First-principles data

r2SCAN+rVV10//rev-vdW-DF2 run on *CH2CHC(O)CHCHCCH + *O → *CHCHC(O)CHCHCCH + *OH on Mo(110) (remark: the same calculation in rev-vdW-DF2 missed its lab check) finished: activation barrier from the separately adsorbed reactants = 1.51 eV
optB88-vdW//rev-vdW-DF2 run on conversion of adsorbed AlH3 and adsorbed ScBr3 into adsorbed AlH3Br and adsorbed ScBr2 on Al/Sc-terminated Al3Sc(111) (remark: the same calculation in rev-vdW-DF2 missed its lab check; the saddle is only one stage's, and another may be higher; DFT didn't follow the whole path; the top lies below the separated reactants or products) finished: activation barrier from the separately adsorbed reactants = 0.57 eV
RPBE//rev-vdW-DF2 run on *CHCHCCHO + *O → *CHCHCCO + *OH on Ru(10-15) finished: activation barrier from the separately adsorbed reactants = 1.93 eV
rev-vdW-DF2 run on the reaction CH3N(C)CHCN(CH2)CH3* + O* → CH3N(C)CHCN(CH)CH3* + OH* on Co(0001) (remark: this method missed its lab check) finished: activation barrier from the separately adsorbed reactants = 1.04 eV
RPBE//rev-vdW-DF2 run on step NH3* + F* → NH2* + HF* on the Ni-terminated δ-Ni2Si(100) surface (axis setting b < a < c) finished: activation barrier from the separately adsorbed reactants = 1.22 eV
rev-vdW-DF2 run on the reaction TiCl* + H* → Ti* + HCl* on Al-terminated γ-TiAl(110) (remark: this method missed its lab check; the top lies below the separated reactants or products) finished: activation barrier from the separately adsorbed reactants = 2.51 eV
r2SCAN+rVV10//rev-vdW-DF2 run on the reaction Ti(N(CH3)2)2Cl2* + AlI3* → Ti(N(CH3)2)2Cl* + AlClI3* on Al-terminated Al3Ti(110) (remark: the same calculation in rev-vdW-DF2 missed its lab check; may include the slab's own magnetism; the program warned about an electronic state; only an estimate, as no saddle converged; further bonds break past the saddle) finished: activation barrier from the separately adsorbed reactants = 1.48 eV
optB88-vdW//rev-vdW-DF2 run on reaction SiBr* + H* → HBr* + Si* on Si-terminated hexagonal MoSi2(10-11) (remark: the same calculation in rev-vdW-DF2 missed its lab check) finished: activation barrier from the separately adsorbed reactants = 1.79 eV
r2SCAN+rVV10//rev-vdW-DF2 run on the reaction CHC(O)CH2O* + O* → CHC(O)CHO* + OH* on Cu(111) (remark: the same calculation in rev-vdW-DF2 missed its lab check) finished: activation barrier from the separately adsorbed reactants = 1.39 eV
r2SCAN+rVV10//rev-vdW-DF2 run on formation of MoI* and HI* from MoI2* and H* on the (001) facet of β-Mo2N terminated by both molybdenum and nitrogen (remark: the same calculation in rev-vdW-DF2 missed its lab check; the program warned about an electronic state; probably too high; only an estimate, as no saddle converged; the top lies below the separated reactants or products) finished: activation barrier from the separately adsorbed reactants = 2.31 eV
r2SCAN+rVV10//rev-vdW-DF2 run on *Ir(CH2CHCH2)3 + *H → *Ir(CH2CHCH2)2 + *CH3CHCH2 on Ir(211) (remark: the same calculation in rev-vdW-DF2 missed its lab check; a much lower path may exist; only an estimate, as no saddle converged) finished: activation barrier from the separately adsorbed reactants = 1.93 eV
optB88-vdW//rev-vdW-DF2 run on reaction of adsorbed MoBr with adsorbed H to give adsorbed Mo and adsorbed HBr on the Si-terminated (110) surface of Mo3Si (remark: the same calculation in rev-vdW-DF2 missed its lab check; only an estimate, as no saddle converged) finished: activation barrier from the separately adsorbed reactants = 1.87 eV
rev-vdW-DF2 run on the reaction Ta(CH3)3Cl* + AlH(CH3)2Cl* → TaH(CH3)3Cl* + Al(CH3)2Cl* on Al-terminated Al3Ta(110) (remark: this method missed its lab check) finished: activation barrier from the separately adsorbed reactants = 0.96 eV
rev-vdW-DF2 run on adsorbed Si2H6 + adsorbed F → adsorbed SiH3SiH2 + adsorbed HF on Ru/Si-terminated CsCl-type RuSi(110) (remark: this method missed its lab check; an adsorbate has partly split) finished: activation barrier from the separately adsorbed reactants = 1.36 eV
optB88-vdW//rev-vdW-DF2 run on *CH3CHC(O)CHCHCHC + *O → *CH2CHC(O)CHCHCHC + *OH on Rh(111) (remark: the same calculation in rev-vdW-DF2 missed its lab check; the barrier may be too low, as DFT didn't follow the whole path) finished: activation barrier from the separately adsorbed reactants = 1.25 eV
rev-vdW-DF2 run on step in which adsorbed TiCl4 and adsorbed SiI3 react to give adsorbed TiCl3 and adsorbed SiClI3 on Si-terminated C54-TiSi2(111) (remark: this method missed its lab check; further bonds break past the saddle; the top lies below the separated reactants or products) finished: activation barrier from the separately adsorbed reactants = 0.75 eV
r2SCAN+rVV10//rev-vdW-DF2 run on step NiCl* + H* ⟶ HCl* + Ni* on the mixed Ni/Si-terminated NiSi(111) slab (remark: the same calculation in rev-vdW-DF2 missed its lab check) finished: activation barrier from the separately adsorbed reactants = 2.41 eV
rev-vdW-DF2 run on *CH3CH(CH3)NCHCNC(CH2)CH3 + *O → *CH3CH(CH3)NCHCNC(CH2)CH2 + *OH on Ni(111) (remark: this method missed its lab check; the barrier may be too low, as DFT didn't follow the whole path) finished: activation barrier from the separately adsorbed reactants = 1.22 eV
r2SCAN+rVV10//rev-vdW-DF2 run on reaction Pt(MeCp)(CH3)3* + H* → Pt(CH3)3* + MeCpH* on Si-terminated PtSi(011) (axes b < a < c), MeCpH: 1-methylcyclopentadiene (remark: the same calculation in rev-vdW-DF2 missed its lab check; the saddle is only one stage's, and another may be higher; a much lower path may exist; DFT didn't follow the whole path) finished: activation barrier from the separately adsorbed reactants = 1.54 eV
r2SCAN+rVV10//rev-vdW-DF2 run on the reaction Al(CH3CH(CH2)CH3)3* + Co(tmeda)Cl2* → Al(CH3CH(CH2)CH3)3Cl* + Co(tmeda)Cl* on Al/Co-terminated CoAl(110), tmeda: tetramethylethylenediamine (remark: the same calculation in rev-vdW-DF2 missed its lab check; the energy of spin polarization is rev-vdW-DF2's; may be too high, as its change with spin is borrowed; only an estimate, as no saddle converged; the slab's lower magnetic state isn't used; the top lies below the separated reactants or products) finished: activation barrier from the separately adsorbed reactants = -0.18 eV
RPBE//rev-vdW-DF2 run on *H2O + *O → 2 *OH over CoSi2(110) (Co/Si-terminated) finished: activation barrier from the separately adsorbed reactants = 0.35 eV